First-principles data

ZrFeCo4 (F-43m), neutral Fe-on-Co antisite defect (Fe_Co), 24-atom simulation cell | vdW-DF-cx | D(E) averaged from about 0.4 eV below to about 0.4 eV above EF: 1.259 states/eV per atom | spin polarisation near the Fermi level: -62.12 % | total magnetization of the cell: 30.89 μ_B | largest atomic spin magnetic moment: 2.774 μ_B
Sc4Ni2ZnGa (R-3m), Li-on-Ni substitution (Li_Ni), 1 in every 8 substituted | r²SCAN | D(E) averaged from about 0.4 eV below to about 0.4 eV above EF: 0.624 states/eV per atom
Mo7Ag (C2/m), neutral Mo vacancy (V_Mo) (site 2 of 4), 32-atom simulation cell | WC | D(E) averaged from about 0.4 eV below to about 0.4 eV above EF: 0.777 states/eV per atom
NaAuGe (Imm2) | r²SCAN | D(E) averaged from about 0.4 eV below to about 0.4 eV above EF: 0.271 states/eV per atom
Mg3Y (Pm-3m) | vdW-DF3-opt2 (remark: doubtful) | D(E) averaged from about 0.4 eV below to about 0.4 eV above EF: 0.816 states/eV per atom
Nb3Au2 (I4/mmm), Ir-on-Au substitution (Ir_Au), Ir doping level: 25% | GGA-PBEsol | D(E) averaged from about 0.4 eV below to about 0.4 eV above EF: 0.748 states/eV per atom
Hf2ZrTi7Zn10 (I4mm) | HSE | D(E) averaged from about 0.4 eV below to about 0.4 eV above EF: 0.371 states/eV per atom
ScAuGa (P31m), Ni-on-Au substitution (Ni_Au) (next to 6 Ga and 3 Sc), 1 in every 9 substituted | OFR2 | D(E) averaged from about 0.4 eV below to about 0.4 eV above EF: 0.328 states/eV per atom
Al5N4As (Cm), Sn-on-Al substitution (Sn_Al) (next to 4 N), 1 in every 15 substituted | WC | D(E) averaged from about 0.4 eV below to about 0.4 eV above EF: 0.080 states/eV per atom
ZrPd6Si4 (P-6m2), Pt-on-Pd substitution (Pt_Pd) (11-fold site), 1 in every 36 substituted | SCAN+rVV10 | D(E) averaged from about 0.4 eV below to about 0.4 eV above EF: 0.372 states/eV per atom
Ba2Pd4AuSn3 (P-4m2), neutral Sn vacancy (V_Sn) (4-fold site), 40-atom simulation cell | HSE | D(E) averaged from about 0.4 eV below to about 0.4 eV above EF: 0.408 states/eV per atom
Ti4AlGeC2 (P-6m2) | GGA-PBEsol | D(E) averaged from about 0.4 eV below to about 0.4 eV above EF: 0.394 states/eV per atom
Mn2Fe2Co2SnSi (P-4m2) | HSE03 | D(E) averaged from about 0.4 eV below to about 0.4 eV above EF: 0.529 states/eV per atom | spin polarisation near the Fermi level: -50.19 % | largest atomic spin magnetic moment: 3.496 μ_B
theta-tantalum mononitride (P-6m2) | OFR2 | D(E) averaged from about 0.4 eV below to about 0.4 eV above EF: 0.047 states/eV per atom
Fe3Ir13 (Amm2), neutral Fe-on-Ir antisite defect (Fe_Ir) (site 3 of 7), 32-atom simulation cell | HSE | D(E) averaged from about 0.4 eV below to about 0.4 eV above EF: 0.589 states/eV per atom | spin polarisation near the Fermi level: -0.85 % | total magnetization of the cell: 28.05 μ_B | largest atomic spin magnetic moment: 3.686 μ_B
MgWRh6 (P4/mmm), V substituting for W, 1 in 4 | GGA-PBEsol | D(E) averaged from about 0.4 eV below to about 0.4 eV above EF: 0.873 states/eV per atom